Simulation summary

We ran HSE06 ΔSCF on r2SCAN geometries on gold incorporated on the tin sublattice in rutile SnO2 (space group No. 136) (charge +1, atom: Sn with 6 O at 2.05 to 2.09 Å, 3.2 Å from the defect) (remark: such values missed their lab check, which had only other elements) and found that its Sn 3d binding energy shift with respect to the pristine bulk is 0.36 eV.